- monoclinic HfO₂, Cu atom occupying a Hf lattice site, charge +1, spin 1, about C1 symmetry, nucleus: O with 1 Cu at 1.84 Å and 2 Hf at 2.32 to 2.41 Å, with the most spin: r²SCAN on HSE06 geometries (remark: a lower, rearranged state exists; the ground state is unsure) oxygen-17 quadrupole coupling constant (QCC) -8.77 MHz, integrated spin magnetization in the atom's Voronoi volume 0.742 electrons
- α-quartz SiO₂, N–P complex (N(O)–P(Si)), charge -1, spin 1/2, about C1 symmetry, nucleus: O with 1 Si at 1.60 Å and 1 P at 1.79 Å, 1.79 Å from the atom with the most spin: r²SCAN on HSE06 geometries (remark: this charge is never the stable one) oxygen-17 quadrupole coupling constant (QCC) -5.15 MHz, integrated spin magnetization in the atom's Voronoi volume 0.194 electrons